Compound	Space group	System	Method	Remark	Result
NH2/NH-terminated β-Si3N4(0001) (6.0 NH2 nm⁻², 6.0 NH nm⁻²)	-	band of the N-H stretch of hydrogen-bonded NH bonded to two Si (one mode per cell) at the reacting site after the step N-H* + SiPh(OMe)3 → N-SiPh(OMe)2* + MeOH, 1.5 nm² supercell	PBEsol	not checked against measurements; the product may have lower forms; rough, from few k-points	integrated IR absorption intensity per cell, summed over both in-plane polarisations 1100 km/mol
monoclinic hafnium oxide	-	Nb incorporated on the Hf sublattice adjacent to Ba incorporated on the Hf sublattice (Nb_Hf–Ba_Hf), charge 0, spin 1/2, about C1 symmetry, nucleus: Nb with 7 O at 1.82 to 2.28 Å, part of the defect, 4.68 Å from the atom with the most spin	DD-PBE0 on HSE06 geometries	not checked against measurements; this charge is never the stable one	nuclear quadrupole coupling constant for niobium-93 93.8 MHz
chlorine-passivated germanium (111) surface	-	reaction GeCl2(g) + Cl* → GeCl3* (insertion in a surface bond) at a surface Ge atom, surface cell area 1.25 nm²	r2SCAN+rVV10	not checked against measurements	Ea from the adsorbed state 0.88 eV; transition-state energy relative to the separated reactants 0.57 eV; energy barrier of the reverse step 0.87 eV; overall energy barrier (largest rise from any state to a later one) 0.88 eV
alpha-alumina	R-3c, rhombohedral	Na incorporated on the Al sublattice (Na_Al), net magnetization 1 μB (q = -1), 0 μB (q = -2)	r²SCAN	less sure for a partly filled level; such values missed their lab check	energy released on relaxing charge state -1 from the equilibrium geometry of charge state -2 to its own 0.56 eV; Huang–Rhys factor on the q = -1 potential energy surface, starting from the q = -2 structure 6.3; effective phonon energy at charge -1, -1/-2 configuration coordinate 62 meV; energy released on relaxing charge state -2 from the equilibrium geometry of charge state -1 to its own 0.64 eV; Huang–Rhys factor on the q = -2 potential energy surface, starting from the q = -1 structure 6.9; effective phonon energy at charge -2, -1/-2 configuration coordinate 74 meV
Sb/RuAl(110) (single adatom, bare surface)	-	unreacted with the surface	PBEsol	the same calculation in r2SCAN+rVV10 missed its lab check	atomic binding energy to the surface, referenced to the atom in vacuum (positive if bound) 4.60 eV
amorphous In-Ga-O with In:Ga = 1:5	-	O atom (bonded to 1 In and 3 Ga; 3.78 Å from the defect) at interstitial H (charge +1; as a hydroxyl; nearest metals Ga at 2.4 Å, Ga at 2.5 Å, Ga at 2.7 Å, Ga at 2.7 Å and In at 3.5 Å)	LAK on r2SCAN geometries	such values missed their lab check; a learned potential made the glass; includes a lasting rearrangement of the glass	¹⁷O quadrupole coupling C_Q (eQV_zz/h) 2.46 MHz
perovskite BaTiO3 with 3 La for Ba and 3 Al for Ti in 8 formula units	-	one quasi-random cell, stress-free, space group Cm	r2SCAN+rVV10	not checked against measurements	effective coordination number (ECN) of lanthanum 11.6; largest deviation of La from its ideal lattice site 0.14 Å; average bond length at the Ti sites 1.962 Å; minimum bond length around Ti 1.923 Å; effective coordination number (ECN) of titanium 6; largest deviation of Ti from its ideal lattice site 0.03 Å
rutile germanium dioxide	-	Co incorporated on the Ge sublattice (Co_Ge), total spin moment of 2 μB in the -1 charge state and 3 μB in the -2 charge state, with a metastable structure in the -1 charge state	DD-r2SCAN	a lower electronic state was found	configuration coordinate displacement ΔQ for the -1/-2 transition 1.24 amu^½ Å; ΔR_max between charge states -1 and -2 0.12 Å
a-InGaZnO4 obtained at a quenching rate of 3 K ps⁻¹	-	metal with a share of the trapped electrons at an O vacancy (charge 0)	HSE06 on r2SCAN geometries	such values missed their lab check, which had only other elements; a learned potential made the glass; some sites may ionize in a larger cell; some sites include a lasting rearrangement of the glass	mean magnitude of the ¹¹⁵In quadrupolar coupling constant C_Q over 22 sites where that atom is In 278 MHz; unsigned quadrupolar coupling C_Q of the ¹¹⁵In nucleus, lowest value among 22 sites where the species is In 77 MHz; highest absolute value of C_Q(¹¹⁵In) across 22 sites occupied by indium 499 MHz; spread (1 s.d.) in the absolute value of the nuclear quadrupole coupling constant C_Q of ¹¹⁵In among 22 sites where the atom is indium 112 MHz; mean magnitude of the ¹¹⁵In quadrupolar coupling constant C_Q over the 4 sites coordinated by 3 O 376 MHz; mean magnitude of the ¹¹⁵In quadrupolar coupling constant C_Q over the 9 sites coordinated by 4 O 283 MHz
monoclinic gallium oxide	-	Li incorporated on the Ga sublattice adjacent to F incorporated on the O sublattice (Li_Ga–F_O), charge +2, spin 3/2, on the Ga site with 4 O at a mean 1.84 Å and the O site with 4 Ga at a mean 2.01 Å, about Cs symmetry, nucleus: Ga with 6 O at 1.93 to 2.06 Å, 2.02 Å from the atom with the most spin, mean of 2 alike	DD-PBE0 on HSE06 geometries	the ground state is unsure; the isotropic part lacks core polarization	⁶⁹Ga isotropic hyperfine coupling -20.8 MHz; dipolar hyperfine coupling T(⁶⁹Ga) (A∥ = A_iso + 2T) -0.22 MHz
bare Au(111) slab	-	C atom (in C3H9Si; bonded to 3 H and Si; one of 3 alike) of the adsorbed product of the step SiMe3(NMe2) → SiMe3* + NMe2*, θ = 0.86 nm⁻²	r2SCAN ΔSCF on r2SCAN+rVV10 geometries	not checked against measurements; the real surface's full reconstruction is left out; the product may have lower forms	core-level C 1s binding-energy shift (relative to C bonded to 3 H and Si in gaseous SiMe3(NMe2), after adding the adsorbate-free surface's work function) -0.92 eV; C 1s BE shift (initial-state only, adsorbate-free surface WF added, vs. C bound to 3 H and Si in TMSDMA gas) 1.11 eV; relaxation contribution to the C 1s XPS chemical shift (referenced to C with 3 H and one Si as bonded neighbors in TMSDMA vapor, work function of the surface before adsorption added) -2.03 eV
adsorbate-free Nb(110) surface	-	ordered monolayer of the thiol C8H18S (R-SH → RS* + ½ H2, R = octyl), Γ = 5.21 molecules nm⁻², 2/cell	r2SCAN+rVV10 on rev-vdW-DF2 geometries	this kind of calculation missed its lab check; such changes were mostly too negative	work function shift relative to the uncoated surface -2.50 eV
gaseous HfCl3(OSiH3)	-	name: trichloro(siloxo)hafnium	binary-encounter-Bethe (BEB) theory on G0W0 levels//ωB97X-D3(BJ)	not checked against measurements	total electron ionization cross section at 12 eV 0.0134 Å²; total electron ionization cross section at 15 eV 2.32 Å²; total electron ionization cross section at 20 eV 7.23 Å²; total electron ionization cross section at 30 eV 13.6 Å²; total electron ionization cross section at 50 eV 18.6 Å²; total electron ionization cross section at 70 eV 19.5 Å²
Ga dangling bond (backed by three N) with Si in place of the Ga near the interface of SiO2 on GaN(1-100)	-	0.6 Å deep in GaN, measured from interface 1	TASK	one site in one model; shallow levels aren't counted	stable defect charge at EF − EV = 0, with EV that of GaN 2 e; stable charge state for the Fermi level at the GaN conduction band minimum 0.00 e
cubic gallium phosphide	F-43m, cubic	Li in an interstitial site at the P core of the perfect 60° dislocation, Burgers vector 1/2⟨110⟩, line along ⟨110⟩, glide plane (111), core structure: glide set, with a 5/7 ring and a single period, one defect per 15.4 Å of line	HSE06 on r2SCAN geometries	the same calculation in r2SCAN missed its lab check in Si; includes the potential of a charged line, which depends on the cell	binding energy to the dislocation (positive = attractive) at a Fermi level 0.68 eV above the VBM 0.79 eV; binding energy to the dislocation (positive = attractive) at a Fermi level 1.51 eV above the VBM 0.79 eV
C on O's site with added H near the interface of amorphous Al2O3 on β-Ga2O3(-201)	-	interface 1, 0.8 Å deep in β-Ga2O3	HSE06	one site in one model; this method missed its lab check	isotropic C-13 hyperfine parameter of the atom with the largest spin population, charge 0 99.1 MHz
Mn segregant at the N-terminated Ir(111)/WC-type TaN(0001) coincidence interface	-	interfacial solute density of one atom per 1.02 nm², 16:13 surface cells in coincidence at 13.9°, TaN side strained by 2.7% and 2.7%	PBEsol	not checked against measurements; an idealized interface, with no sites tried inside the TaN	solute binding energy at the most stable site relative to a substitutional site in bulk Ir, negative if bound -0.86 eV
Mo3Si	Pm-3n	Ti migration by the vacancy mechanism, on Mo's site, paired with a vacancy of Mo, rich limits set by the pure elements or spontaneous vacancies, ignoring other compounds	PBEsol on r2SCAN geometries	the same calculation in r2SCAN missed its lab check; diffusion in real samples may be far faster	activation energy for diffusion including vacancy formation in the molybdenum-rich limit 5.55 eV; activation energy for diffusion including vacancy formation in the silicon-rich limit 5.05 eV
gaseous BCl3(OH2)	-	name: aquatrichloroboron	binary-encounter-Bethe (BEB) theory on Hartree-Fock orbitals with an ωB97M-V threshold	this method missed its lab check	peak electron-impact total ionization cross section (TICS) 13.2 Å²
a-In–Ga–Zn–O with cation ratio In:Ga:Zn = 1:3:2	-	Ga atom (bonded to 4 O; 3.04 Å from the defect) at an O vacancy (charge 0; the missing O was bonded to 1 In and 2 Ga; nearest metals Ga at 1.6 Å, Ga at 1.8 Å, In at 2.5 Å, Ga at 3.0 Å and Zn at 3.2 Å)	LAK on r2SCAN geometries	such values missed their lab check; a learned potential made the glass	C_Q(⁷¹Ga) 18.6 MHz
P21/c Hf0.5Zr0.5O2 with 6.25% of the cations replaced by Mg, charge-balanced by O vacancies at 3.12% site concentration	-	on a (111) polar-phase template at -2% epitaxial strain, in its own energetically favored orientation, one Hf15Zr15Mg2O62 quasirandom configuration	PBEsol	not checked against measurements; the monoclinic phase is strongly distorted	shortest pseudocubic lattice parameter 5.051 Å; intermediate pseudocubic lattice parameter 5.133 Å; long-axis lattice parameter of the pseudocubic cell 5.294 Å
a single In adatom on bare anatase TiO2(101)	-	-	PBEsol	the same calculation in r2SCAN+rVV10 missed its lab check on metal adatoms	energy change on adsorbing an isolated atom on the surface (negative if bound) -2.549 eV
gas-phase protolysis MoH2Cp2 + (CH3)3CNH2 → MoH((CH3)3CNH)Cp2 + H2	-	-	PBE0-D3(BJ)//ωB97X-D3(BJ)	the same calculation in ωB97M-V missed its lab check on transition metals' reaction enthalpies	ΔH of reaction at 298 K 75.2 kJ mol⁻¹
SiO2/Si(001) stack under +1.5% biaxial strain (tensile)	-	Si vacancy (charge +1; spin moment 1 μB; 7.6 Å into the Si from the interface; nearest its centre are Si at 2.0 Å, Si at 2.1 Å and Si at 2.5 Å) in a stack	PBEsol on HSE06 geometries	atoms' shifts narrowly missed their lab check; one small model of the interface	defect-induced initial-state Si 2p core-level shift for one atom 4.4 Å from the defect center 0.26 eV
silicon	-	substitutional Ni atom (Ni_Si)	r²SCAN	-	number of unpaired electrons (q = +1) 1; on-site magnetic moment of Ni in the +1 charge state, integrated over the PAW sphere 0.31 μB
interstitial F at the coincidence interface of Al3Sc(111) with N-terminated wurtzite AlN(000-1)	-	one solute atom per 1.16 nm², matched at 4:13 surface cells, rotated by 13.9°, AlN strained by 3.2% and 3.2%	PBEsol	not checked against measurements; an idealized interface, with no sites tried inside the AlN	energy of the solute at its most stable segregation site minus that at an interstitial site in bulk Al3Sc -2.22 eV
gaseous LuH2	-	name: lutetium dihydride	binary-encounter-Bethe (BEB) theory on G0W0 levels//ωB97X-D3(BJ)	not checked against measurements	total electron ionization cross section at 8 eV 0.241 Å²; total electron ionization cross section at 10 eV 0.654 Å²; total electron ionization cross section at 12 eV 1.44 Å²; total electron ionization cross section at 15 eV 2.59 Å²; total electron ionization cross section at 20 eV 3.98 Å²; total electron ionization cross section at 30 eV 5.46 Å²
hexagonal cadmium selenide	-	Ir incorporated on the Cd sublattice (Ir_Cd)	r2SCAN+rVV10 with HSE06 band edges	a charge may not be stable	most positive stable charge 2 e
Rh	Fm-3m	randomly placed In atoms on Rh sites, 2.9 per 100 lattice sites	PBEsol	-	volumetric mass density 12.6 g/cc; relative volume difference from the pristine crystal with the same number of sites (uncertain by 0.5 percentage points or more) 1.2 %
H_i in a-In-Ga-Zn-O (In:Ga:Zn = 3:1:2)	-	sample #7, 168 atoms	HSE06 + transition-state theory with r2SCAN prefactors	a learned potential made the glass; the activation energy is too high, to judge by measurements	log₁₀(D₀ / cm² s⁻¹) for charge state +1, 100–400 °C -0.7
a shorted capacitor of polar (Pca21) Hf0.5Zr0.5O2 (111) between Pt(111) electrodes	-	6 cation planes thick, ordered alloy, fcc Pt strained to fit the film, abrupt single-domain model, polarization counted from cubic fluorite, with 1/2 N added for each outermost cation at its top interface, polarized toward the top interface, planes counted from the interface that the polarization points away from	r2SCAN+rVV10	not checked against measurements; an electrode reconstructed	layer-resolved out-of-plane cation–anion polar shift (cation layer 1) 0.12 Å; layer-resolved out-of-plane cation–anion polar shift (cation layer 2) 0.16 Å; layer-resolved out-of-plane cation–anion polar shift (cation layer 3) 0.16 Å; layer-resolved out-of-plane cation–anion polar shift (cation layer 4) 0.16 Å; layer-resolved out-of-plane cation–anion polar shift (cation layer 5) 0.16 Å; layer-resolved out-of-plane cation–anion polar shift (cation layer 6) 0.16 Å
amorphous Ga-Zn oxide (Ga:Zn = 5:1)	-	Ga atom (bonded to 4 O; to 5 O without the defect; 2.12 Å from the defect) at an O vacancy with one H 3.9 Å away (charge +1; as H on metal; the missing O was bonded to 3 Ga; the metals nearest to the vacant site are Ga at 1.8 Å, Ga at 2.1 Å, Ga at 2.4 Å, Ga at 2.9 Å and Ga at 3.2 Å)	LAK on r2SCAN geometries	such values missed their lab check; a learned potential made the glass	C_Q(⁷¹Ga) 29.3 MHz